First-principles data

Crystal	Space group	System	Theory	Remark	Result
FeCoPtNi	Pmmm	Cu substituting for Co, 12.5% Cu	DFT-PBEsol	-	DOS near E_F (about ±0.4 eV) 0.828 states/eV per atom; spin polarization near the Fermi level -41.44 %; total spin magnetic moment of the cell 42.98 Bohr magnetons; maximum spin magnetic moment on a single atom 2.881 Bohr magnetons
vanadium dioxide	-	(100)-cut slab, thickness: approx. 11 Å	HSE06+D3(BJ)-ATM	-	maximum spin magnetic moment on a single atom 1.068 Bohr magnetons
Ti3Nb2N5	#139	-	DFT-PBEsol	-	DOS near E_F (about ±0.2 eV) 0.388 states/eV per atom
Sr3Nb2TiO9	#164	neutral Nb on the Sr site (site 1 of 2), 30-atom supercell, referenced to the pure elements	DFT-PBEsol	-	ΔE_f 6.36 eV
Sn3Si5Ge4	P31m	-	DFT-PBEsol	-	volume per atom 24.3 Å3/atom
ordered In0.5Ga0.5S	#156	-	PET-MAD-S 1.6+D3(BJ) (machine-learned potential)	-	elastic constant C44 11.38 GPa
K4BiSbO5	Amm2	-	SCAN	doubtful: it includes the strain energy of another functional's geometry	mixing enthalpy with respect to Amm2 K4Sb2O5 and Amm2 K4Bi2O5 25.07 meV atom⁻¹
AgCrTe2	#164	-	DFT-HSE06	-	maximum spin magnetic moment on a single atom 3.545 Bohr magnetons